First-principles data

Pr2NiIr3 (R-3m) by DFT-r2SCAN → bulk modulus 175 GPa
Mn3Al (Fm-3m), (110) surface by DFT-r2SCAN → surface energy 1.56 J/m2
Sc3CO2 (Immm) by DFT-r2SCAN → calculated band gap 0.00 eV
La3MoO6 (R-3), (11-23) surface by r²SCAN+U (remark: may be polar) → surface energy 1.05 J/m2
tetragonal MoB by DFT-r2SCAN → surface energy of the lowest termination of the easiest face 2.89 J/m², work function of the lowest termination of the easiest face 4.60 eV
Pt2Ge5 (C2/c), point defect C_i by DFT-r2SCAN → binding energy of one added C atom -2.48 eV, volume that one added C atom takes up 10.4 Å³, change of the cell's net moment with one C atom added 0.00 μB
Pb5Hf3Ti2O15 (Cm) by DFT-r2SCAN → volume 13.7 Å³/atom
Hf3SiO8 (P-43m) by DFT-r2SCAN → formation energy -3.56 eV/atom